Co4HfZrSi4 (P4/mmm), Ge substituting for Si (site 2 of 2), 25% Ge; r²SCAN; unit cell dimension a 3.725 angstrom; lattice constant c 9.676 angstrom; mean dopant–neighbour distance over the 5 closest atoms 2.305 angstrom; relative change in mean atomic volume 2.006 %
GaIn4As2Sb3 (Cm, no. 8), substitutional zinc on the indium site (site 3 of 4), 1 in 12; r²SCAN; unit cell dimension a 14.63 angstrom; b 4.398 angstrom; lattice constant c 10.87 angstrom; mean dopant–neighbour distance over the 4 closest atoms 2.590 angstrom; relative change in mean atomic volume -2.224 %
In4P3As (R3m, no. 160); PBE; unit cell dimension a 4.253 angstrom; lattice constant c 41.68 angstrom
Ga3AsSb2 (Pm, no. 6), substitutional tin on the gallium site (site 3 of 6), 1 in 12; PBEsol; unit cell dimension a 7.392 angstrom; b 4.274 angstrom; lattice constant c 10.41 angstrom; mean dopant–neighbour distance over the 4 closest atoms 2.790 angstrom; relative change in mean atomic volume 2.824 %
GaB5N5As (P1, no. 1); r2SCAN+D3(BJ); unit cell dimension a 2.510 angstrom; b 6.671 angstrom; lattice constant c 9.053 angstrom; ρ_calc 3.027 g/cm3; nearest-neighbor distance averaged over all atoms 1.531 angstrom; mean nearest-neighbor distance d_NN(Ga) 1.904 angstrom
W2CTa (R-3m, no. 166), substitutional aluminum on the tantalum site, 1 in 7; r²SCAN; unit cell dimension a 3.025 angstrom; lattice constant c 21.07 angstrom; mean dopant–neighbour distance over the 12 closest atoms 2.942 angstrom; relative change in mean atomic volume -0.893 %
InScN2 (P-3m1, no. 164); PBE; unit cell dimension a 3.268 angstrom; lattice constant c 15.93 angstrom
CsI3 (Pnma, no. 62), substitutional sulfur on the iodine site (4-fold site), 1 in 24; PBEsol; unit cell dimension a 10.62 angstrom; b 6.801 angstrom; lattice constant c 10.23 angstrom; mean dopant–neighbour distance over the 2 closest atoms 2.634 angstrom; relative change in mean atomic volume -0.046 %
AlCuRuNi (F-43m, no. 216), substitutional palladium on the nickel site, 1 in 8; PBE; unit cell dimension a 5.907 angstrom; mean dopant–neighbour distance over the 8 closest atoms 2.634 angstrom; relative change in mean atomic volume 1.292 %
GeSnO4 (Cmmm, no. 65); r²SCAN; unit cell dimension a 6.437 angstrom; b 6.551 angstrom; lattice constant c 3.050 angstrom; ρ_calc 6.593 g/cm3; nearest-neighbor distance averaged over all atoms 1.924 angstrom; shortest interatomic distance 1.876 angstrom
Hf2Ti2C3N (R-3m), Mn substituting for Ti, 1 in 8; PBE; unit cell dimension a 3.173 angstrom; lattice constant c 30.60 angstrom; mean dopant–neighbour distance over the 6 closest atoms 2.178 angstrom; relative change in mean atomic volume -0.909 %
InSi2TaO8 (I-4m2), Cd substituting for In, 1 in 4; PBE; unit cell dimension a 6.606 angstrom; lattice constant c 6.025 angstrom; mean dopant–neighbour distance over the 8 closest atoms 2.324 angstrom; relative change in mean atomic volume 0.745 %
YAl3N4 (C2/m); PBE; unit cell dimension a 9.981 angstrom; b 3.010 angstrom; lattice constant c 5.626 angstrom; ρ_calc 4.476 g/cm3; nearest-neighbor distance averaged over all atoms 2.036 angstrom; conventional-cell β 97.44 degrees
wurtzite ZnS (P63mc); PBE; unit cell dimension a 3.846 angstrom; lattice constant c 6.307 angstrom; ρ_calc 4.006 g/cm3; nearest-neighbor distance averaged over all atoms 2.357 angstrom; mean Zn–neighbor distance (4 nearest neighbors) 2.358 angstrom [measured: a = 3.822, c = 6.26 Å (wurtzite, 300 K), density 4.09 g/cm³ (wurtzite 2H, X-ray density)]
Y2O3 (R-3c, no. 167); PBE; unit cell dimension a 5.805 angstrom; lattice constant c 15.19 angstrom; ρ_calc 5.075 g/cm3; nearest-neighbor distance averaged over all atoms 2.245 angstrom; mean Y–neighbor distance (6 nearest neighbors) 2.305 angstrom [measured: Y2O3 (Ia-3): density 5.01 g/cm³ (theoretical density)]
rock-salt SnTe (Fm-3m); PBEsol; unit cell dimension a 6.290 angstrom [measured: a = 6.298 Å (cubic)]